Calculated properties

Formula & Symmetry & Case & Functional & Result \\
\hline
NiCuIn & Imma & at 4.5 GPa & r2SCAN meta-GGA & density of states N(E) averaged over approximately E$_{F}$ ± 0.2 eV 0.473 states/eV per atom \\
monoclinic GdC$_{2}$ & C2/c & - & HSE12s & density of states N(E) averaged over approximately E$_{F}$ ± 0.2 eV 0.232 states/eV per atom; spin polarization near the Fermi level -0.04 %; max. atomic spin moment m$_{s}$ 7.008 μ_B \\